1. Ca₂ZrO₄ [Pbam, no. 55], hydrogen at an interstitial site: r2SCAN with HSE06 band edges trap level Et − Ev (+1/−1) 3.53 eV, trap depth Ec − Et (+1/−1) 1.93 eV
2. AgAlTeSe [I2₁2₁2₁, no. 24], fluorine atom occupying a tellurium lattice site: DFT-HSE06 trap level Et − Ev (+1/−1) 1.37 eV, trap depth Ec − Et (+1/−1) 0.69 eV
3. ordered Hf₀.₅Zr₀.₅O₂ [Pc, no. 7], magnesium-yttrium pair (Mg(Hf)–Y(Hf)), atomically ordered alloy: DFT-r2SCAN (remark: Mg_Hf–Y_Hf can rearrange into a lower defect) acceptor ionization energy (0/−1) 0.24 eV
4. KCu₄AsS₄ [P2₁, no. 4], hydrogen at an interstitial site: r2SCAN with HSE06 band edges trap level Et − Ev (+1/−1) 1.12 eV, trap depth Ec − Et (+1/−1) 1.13 eV
5. Ca₂TiO₄ [Pnma, no. 62], oxygen self-interstitial: r2SCAN with HSE06 band edges trap level Et − Ev (+1/0) 0.86 eV, donor ionization energy (+1/0) 4.97 eV, acceptor ionization energy (0/−1) 2.40 eV, trap depth Ec − Et (0/−1) 3.43 eV, trap level Et − Ev (−1/−2) 2.94 eV, trap depth Ec − Et (−1/−2) 2.89 eV
6. Cd7ZnTe8 [F-43m], Te on Zn's site: DFT-HSE06 (remark: further charges may be stable) trap level Et − Ev (+2/+1) 0.09 eV, trap depth Ec − Et (+2/+1) 1.52 eV, trap level Et − Ev (+1/0) 0.39 eV, donor ionization energy (+1/0) 1.22 eV, trap level Et − Ev (0/−2) 1.38 eV, trap depth Ec − Et (0/−2) 0.23 eV
7. K₂SrP₄O₁₂ [I-4, no. 82], chlorine atom occupying an oxygen lattice site, at (x, y, z) = (0.11, 0.69, 0.04), Wyckoff 8g: r2SCAN with HSE06 band edges trap level Et − Ev (+1/−1) 4.39 eV, trap depth Ec − Et (+1/−1) 3.25 eV
8. Sr₃Ga₂P₄ [C2/c, no. 15], gallium-on-phosphorus antisite defect, on the 8f position with (x, y, z) = (0.12, 0.32, 0.02): r2SCAN with HSE06 band edges trap level Et − Ev (+2/+1) 0.12 eV, trap depth Ec − Et (+2/+1) 1.65 eV, trap level Et − Ev (+1/0) 0.36 eV, donor ionization energy (+1/0) 1.42 eV, acceptor ionization energy (0/−1) 0.70 eV, trap depth Ec − Et (0/−1) 1.07 eV
9. hexagonal Y2O2S [P-3m1], interstitial H: r2SCAN with HSE06 band edges (remark: further charges may be stable) trap level Et − Ev (+1/−1) 2.21 eV, trap depth Ec − Et (+1/−1) 1.93 eV
10. high-temperature BaSiO₃, potassium atom occupying a barium lattice site: DD-RSH-CAM (remark: further charges may be stable) trap level Et − Ev (+1/0) 1.80 eV, donor ionization energy (+1/0) 6.81 eV, acceptor ionization energy (0/−1) 2.29 eV, trap depth Ec − Et (0/−1) 6.32 eV
11. zinc-blende InP [F-43m, no. 216], oxygen atom occupying a phosphorus lattice site: DD-RSH-CAM trap level Et − Ev (+1/0) 1.12 eV, donor ionization energy (+1/0) 0.34 eV
12. Cd₂Si₂AsP₃ [C2, no. 5], arsenic vacancy defect: DFT-HSE06 trap level Et − Ev (+3/+2) 0.24 eV, trap depth Ec − Et (+3/+2) 1.67 eV, trap level Et − Ev (+2/+1) 0.32 eV, trap depth Ec − Et (+2/+1) 1.59 eV, trap level Et − Ev (+1/0) 0.67 eV, donor ionization energy (+1/0) 1.24 eV
13. CaTe₂O₅ [P2₁/c, no. 14], lanthanum atom occupying a calcium lattice site: r2SCAN with HSE06 band edges trap level Et − Ev (+1/0) 3.48 eV, donor ionization energy (+1/0) 1.23 eV
14. K₂LiAlP₂ [Ibam, no. 72], lithium-on-potassium antisite defect: DFT-HSE06 acceptor ionization energy (0/−1) 2.49 eV, trap depth Ec − Et (0/−1) 0.15 eV
15. SrB2O4 [Pbcn], Cl on O's site, site 8d at 0.09 0.24 0.59: DD-RSH-CAM trap level Et − Ev (+1/−1) 6.53 eV, trap depth Ec − Et (+1/−1) 2.84 eV
16. ScAsS3 [Pnma], Ni on Sc's site: DFT-HSE06 trap level Et − Ev (+1/0) 0.35 eV, donor ionization energy (+1/0) 1.24 eV, acceptor ionization energy (0/−1) 0.65 eV, trap depth Ec − Et (0/−1) 0.94 eV